Computed values

r²SCAN with semicore states run on a-InGaZnO4 model prepared by cooling at 3 K/ps, O atom (bonded to 2 In, 1 Ga and 1 Zn at 1.88 to 2.26 Å), non-defective cell, melt-quench realization 7 (remark: such values missed their lab check; a learned potential made the glass) finished: ¹⁷O quadrupolar coupling constant C_Q = -2.42 MHz